Calculations on Hf2ZrNbO8 (C222) with DFT (PBE) yield an E_f of -3.24 eV/atom.
Calculations on W2ZrMoTe8 (Pm) with r²SCAN+D3(BJ)+SOC (remark: doubtful: it includes the strain energy of another functional's geometry) yield an E_f of -0.27 eV/atom.
Calculations on ordered Ge0.5Si0.5O2 (Cmmm) with DFT (PBEsol) yield an E_f of -2.22 eV/atom.
Calculations on Zr2TiSi3O12 (P2) with DFT (PBEsol) (remark: doubtful: it includes the strain energy of another functional's geometry) yield an E_f of -3.02 eV/atom.